Sr₂Sn [No. 62], Sn 3d5/2 core-level photoemission by HSE06 => EB measured from E_VBM 481.16 eV
lithium niobate-type ZnGeO₃, Ge 3d core-level photoemission, reference: germanium, in space group 227 by r2SCAN => EB measured from E_VBM 29.33 eV, core-level shift -0.03 eV, initial-state BE shift -0.85 eV, screening contribution to the core-level shift 0.83 eV